r2SCAN+rVV10+SOC predicts that Co2La6N(110) surface (C2/m, #12) (7.5 Å thick layer) has a DOS within ~0.2 eV of EF of 0.977 states/eV per atom.
PET-OMat-S (machine-learned potential) gives Al4Ir5W (P4/mmm, #123) a formation energy per atom of -0.80 eV atom⁻¹.
WC gives W3Ta2C5 (Cm, #8) a DOS within ~0.4 eV of EF of 0.500 states/eV per atom.
r²SCAN predicts that NiIrY2 (Fm-3m, #225) has a DOS within ~0.4 eV of EF of 0.526 states/eV per atom.
r²SCAN gives AlRhRuTi(110) surface (F-43m, #216) (6.4 Å thick layer) a mean NN distance of 2.551 angstrom, a separation of the film's two opposite outermost atomic planes of 4.481 angstrom and a smallest interatomic separation of 2.519 angstrom.
HISS+SOC predicts that AgCa5(110) surface (P4/mmm, #123) (10.7 Å thick layer) has a work function of 2.83 eV.
r²SCAN gives Cu2Pt2Co (R3m, #160) a DOS within ~0.2 eV of EF of 0.574 states/eV per atom, a spin polarization near EF of -40.93 % and a maximum atom-resolved spin moment of 2.116 μ_B.
r²SCAN predicts that In3Pd6Ag3Au2Ni (Cm, #8) (remark: doubtful: the run may have ended in a false, metastable or unconverged electronic or spin state) has a magnetic moment of 0.07 Bohr magnetons per atom.
HSE06+D3(BJ) gives SiGeS4 (I41/a, #88) a mh* (harmonic average over directions) of 0.915 m₀.
r²SCAN predicts that GaAl3Li2Sc4 (Amm2, #38) has an average distance from Al to its 9 nearest neighbors of 2.849 angstrom.
DFT-LDA predicts that a neutral Sb-on-S antisite defect (site 3 of 3) in SbS (P-3m1, #164) (36-site supercell) (remark: doubtful: it relaxed to a cell whose proportions differ from the given one's by over 8%) has a total spin moment ms of the cell of 0.019 μ_B and a maximum atom-resolved spin moment of 0.003 μ_B.
MS0 gives a neutral Ni-on-Cu antisite (next to 4 Al, 6 Cu and 2 Ni) in NiCu5Al2 (P4/mmm) (32-atom cell) a DOS within ~0.4 eV of EF of 0.388 states/eV per atom.